| Crystal | Symmetry | Method | Fermi velocity [10⁵ m/s] |
|---|---|---|---|
| GaPtY | Pnma, No. 62 | r²SCAN | 4.78 |